Computed values

Task: estimate the r²SCAN result for an Y_La center in LaAl4 (space group Immm) (substitution level 1/5) (remark: doubtful: it includes the strain energy of another functional's geometry).
Answer: energy of substitution 0.66 eV

Task: estimate the PBEsol result for a V_Al⁰ center (next to 2 Al and 10 Ni) in Ni7Al3 (space group C2/m) (supercell of 30 atoms).
Answer: electronic DOS in a window of about ±0.4 eV centered on the Fermi energy 0.948 states/eV per atom

Q: What does r²SCAN give for FePt4Ni3 (space group I4/mmm)?
A: The lattice constant a is 3.840 Å, the lattice constant c is 14.44 Å, the crystallographic density D_x is 15.79 g/cm^3, the mean NN distance is 2.625 Å and the minimum distance between any two atoms is 2.622 Å.

Task: estimate the r²SCAN result for AgAlSTe (space group Cc).
Answer: theoretical band gap 1.93 eV

Task: estimate the r²SCAN result for a Va_Ru⁰ center (site 1 of 2) in VWRu6 (space group P-6m2) (supercell of 24 atoms).
Answer: avg. 1NN radial relaxation around the defect (+ outward, − inward) -0.009 Å and maximum atomic displacement in the host lattice 0.210 Å

Task: estimate the GW (G0W0@r2SCAN) result for a Mg_Cd⁰ center (site 2 of 5) in MgCd5HgTe7 (space group P1) (supercell of 28 atoms).
Answer: theoretical widest gap in the density of states around E_F 1.612 eV and theoretical ε(lowest unoccupied) − ε(highest occupied) 1.612 eV

Q: What does PBEsol give for the (110) surface of Y3Rh2In (space group P4/mmm) (7.2 Å film)?
A: The surface energy σ is 1.23 J m⁻².

Q: What does PBEsol give for MnFe2PtPd2 (space group P-1)?
A: The lattice constant a is 3.861 Å, the b lattice parameter is 4.566 Å, the lattice constant c is 5.301 Å, the crystallographic density D_x is 11.70 g/cm^3, the mean NN distance is 2.601 Å and the average distance from Mn to its 12 nearest neighbors is 2.698 Å.

Task: estimate the r²SCAN result for CsCdInP2 (space group C2/m).
Answer: theoretical band gap 0.92 eV

Q: What does HSE06+D3(BJ) give for a H_i⁰ center in CaOBr (space group C2/m) (supercell of 24 atoms)?
A: The theoretical widest gap in the density of states around E_F is 4.836 eV, the theoretical ε(lowest unoccupied) − ε(highest occupied) is 0.000 eV, the total spin moment m_s of the cell is 1 μ_B and the max. atomic spin moment m_s is 0.149 μ_B.

Task: estimate the r²SCAN result for the (100) surface plane of CuMoO4 (copper molybdate) (space group Cmcm) (film thickness 8.4 Å).
Answer: theoretical band gap 0.00 eV

Q: What does PBEsol give for the (10-10) surface plane of MgZnSSe (space group P6_3mc) (film thickness 6.9 Å)?
A: The E_vac − E_CBM is 3.80 eV.

Task: estimate the HSE06 result for a V_La⁰ center in LaPd4Ag2 (space group I4/mmm) (supercell of 28 atoms).
Answer: electronic DOS in a window of about ±0.4 eV centered on the Fermi energy 0.265 states/eV per atom

Q: What does r²SCAN give for Ca6SeTe2S3 (space group C2)?
A: The isotropic aggregate V_S is 3.139 km/s and the Debye temperature Θ_D from the average sound velocity is 345.5 K.

Q: What does SG4 give for the (001) surface plane of TaNiB (space group Cmcm) (film thickness 7.6 Å)?
A: The surface energy σ is 3.55 J m⁻².

Q: What does PBEsol give for the (101) surface plane of Ba3Lu2O6 (space group I4/mmm) (film thickness 8.4 Å)?
A: The theoretical minimum direct band gap is 2.727 eV.